Formula & Space group & Case & Method & Result \\
\hline
wurtzite GaN & P63mc & interstitial W, charge +3, spin 1/2, about Cs symmetry, nucleus: Ga with 4 N at 1.88 to 2.10 Å and 1 Ga at 2.49 Å, 3.75 Å from the atom with the most spin, mean of 2 alike & HSE06 & ⁶⁹Ga quadrupole coupling constant -47.4 MHz; EFG asymmetry parameter η 0.79; spin density integrated over the atom's Voronoi cell 0.004 electrons; site-projected net spin of s character (PAW sphere) 0.001 electrons; l = 1 component of the spin population in the atom's PAW sphere 0.002 electrons \\
β-gallium oxide & C2/m & H_i–Mg_Ga, charge +1, spin 1/2, on the Ga site with 6 O at a mean 2.00 Å, about C1 symmetry, nucleus: Ga with 4 O at 1.80 to 1.92 Å, 1.92 Å from the atom with the most spin & PBEsol on HSE06 geometries & ⁶⁹Ga quadrupole coupling constant 24.2 MHz; spin density integrated over the atom's Voronoi cell -0.003 electrons \\
monoclinic IGZO & P2/m & Zn_Ga–Mg_Zn, Ga and Zn ordered in rows, charge 0, spin 1/2, about C1 symmetry, nucleus: Ga with 5 O at 1.88 to 2.00 Å, 1.94 Å from the atom with the most spin & DD-PBE0 on HSE06 geometries & ⁶⁹Ga quadrupole coupling constant 24.0 MHz; spin density integrated over the atom's Voronoi cell -0.011 electrons \\
bixbyite indium oxide & Ia-3 & V_In–Ga_In, charge 0, spin 1/2, on the In site with 6 O at a mean 2.19 Å and the In site with 6 O at a mean 2.19 Å, about C1 symmetry, nucleus: Ga with 5 O at 1.88 to 2.12 Å, part of the defect, 3.3 Å from the atom with the most spin & PBEsol on HSE06 geometries & ⁶⁹Ga quadrupole coupling constant -13.4 MHz; spin density integrated over the atom's Voronoi cell 0.000 electrons \\